## amorphous In-Ga-Zn oxide (In:Ga:Zn = 1:1:2), O atom (bonded to 1 In, 1 Ga and 2 Zn at 1.91 to 2.21 Å), defect-free, quenched sample 1
LAK on r2SCAN geometries results
remark: such values missed their lab check; a learned potential made the glass; the sign means little, as η is near 1
NQCC C_Q for ¹⁷O: -1.91 MHz

## amorphous InGaZnO4 cooled from the melt at 270 K/ps, O atom (of a hydroxyl; neighbours In at 2.22 Å (which has 6 O), In at 2.24 Å (3 O), Zn at 2.24 Å (5 O); H at 0.967 Å; 0.97 Å from the defect) at interstitial H (charge -1; as a hydroxyl; nearest metals Zn at 2.5 Å, In at 2.5 Å, In at 2.7 Å, Zn at 2.7 Å and Zn at 2.8 Å)
r2SCAN results
remark: such values missed their lab check; a learned potential made the glass; the structure isn't a minimum in HSE06; it may ionize in a larger cell; metals trap two of the electrons, and in HSE06 such forms are almost never as stable as charge +1; includes a lasting rearrangement of the glass
NQCC C_Q for ¹⁷O: -6.11 MHz
electric-field-gradient (EFG) asymmetry η: 0.34